{"formula": "single Li atom on free-standing monolayer 1H-WSe₂ with a V_WSe6 vacancy complex (one W and its six Se neighbours missing)", "case": "adsorption site, 74-atom periodic sheet", "xc": "HSE06+rVV10 on r2SCAN+rVV10 geometries", "top filled electronic level, measured from the vacuum level on the side where the atom sits [eV]": -5.47, "LUMO energy relative to the vacuum level on the atom's side [eV]": -4.85}
{"formula": "single Zn atom on freestanding 1H-WS₂ monolayer with two adjacent S vacancies in the top S layer", "case": "adsorption from the upper side, 79 sheet atoms per supercell", "xc": "r2SCAN+rVV10", "top filled electronic level, measured from the vacuum level on the side where the atom sits [eV]": -5.21, "LUMO energy relative to the vacuum level on the atom's side [eV]": -4.64}
{"formula": "one Rh atom on free-standing monolayer 1T-PtSe2 with one Pt vacancy", "case": "where it lands from above, in a periodic sheet of 47 atoms", "xc": "r2SCAN+rVV10", "top filled electronic level, measured from the vacuum level on the side where the atom sits [eV]": -5.13, "LUMO energy relative to the vacuum level on the atom's side [eV]": -4.63}
{"formula": "one Re atom on an ideal, vacancy-free GaS ML membrane (freestanding)", "case": "adsorption site, 64-atom periodic sheet", "xc": "r2SCAN+rVV10", "top filled electronic level, measured from the vacuum level on the side where the atom sits [eV]": -4.30, "LUMO energy relative to the vacuum level on the atom's side [eV]": -3.76}
{"formula": "V (single atom) / free-standing pristine 1L 1T-PtSe₂", "case": "adsorption site, 48-atom periodic sheet", "xc": "r2SCAN+rVV10", "top filled electronic level, measured from the vacuum level on the side where the atom sits [eV]": -4.88, "LUMO energy relative to the vacuum level on the atom's side [eV]": -4.30}
{"formula": "isolated Na atom on substrate-free 1T-HfS₂ single layer with a cross-layer S vacancy pair on nearest-neighbour top and bottom sites", "case": "adsorption site, 46-atom periodic sheet", "xc": "HSE06+rVV10 on r2SCAN+rVV10 geometries", "top filled electronic level, measured from the vacuum level on the side where the atom sits [eV]": -4.39, "LUMO energy relative to the vacuum level on the atom's side [eV]": -4.11}
{"formula": "one Nb atom on free-standing monolayer 1H-MoS2 with O in place of one S of the upper face", "case": "where it lands from above, in a periodic sheet of 81 atoms", "xc": "r2SCAN+rVV10", "top filled electronic level, measured from the vacuum level on the side where the atom sits [eV]": -4.57, "LUMO energy relative to the vacuum level on the atom's side [eV]": -4.25}
{"formula": "lone In atom on a substrate-free h-BN monolayer with a four-atom hole left by taking out one B and its three nearest neighbours", "case": "adsorption site, 68-atom periodic sheet", "xc": "HSE06+rVV10 on r2SCAN+rVV10 geometries", "top filled electronic level, measured from the vacuum level on the side where the atom sits [eV]": -3.51, "LUMO energy relative to the vacuum level on the atom's side [eV]": -2.44}
{"formula": "one Mg atom on a free-standing octahedral (1T) ZrS₂ monolayer missing one S atom from its upper face", "case": "adsorption from the upper side, 47 sheet atoms per supercell", "xc": "HSE06+rVV10 on r2SCAN+rVV10 geometries", "remark": "the spin state depends on the k-mesh", "top filled electronic level, measured from the vacuum level on the side where the atom sits [eV]": -4.92, "LUMO energy relative to the vacuum level on the atom's side [eV]": -4.64}
{"formula": "single Pt atom on Se-deficient freestanding monolayer InSe, one Se atom removed from the top surface", "case": "adsorption from the upper side, 63 sheet atoms per supercell", "xc": "HSE06+rVV10 on r2SCAN+rVV10 geometries", "top filled electronic level, measured from the vacuum level on the side where the atom sits [eV]": -6.46, "LUMO energy relative to the vacuum level on the atom's side [eV]": -3.94}
{"formula": "Mn adatom on free-standing 1H-WSe₂ monolayer with a W monovacancy", "case": "adsorption from the upper side, 80 sheet atoms per supercell", "xc": "r2SCAN+rVV10", "top filled electronic level, measured from the vacuum level on the side where the atom sits [eV]": -4.72, "LUMO energy relative to the vacuum level on the atom's side [eV]": -4.39}
{"formula": "single Pt atom on Se-deficient freestanding monolayer GaSe, one Se atom removed from the top surface", "case": "adsorption from the upper side, 63 sheet atoms per supercell", "xc": "r2SCAN+rVV10", "top filled electronic level, measured from the vacuum level on the side where the atom sits [eV]": -6.03, "LUMO energy relative to the vacuum level on the atom's side [eV]": -3.55}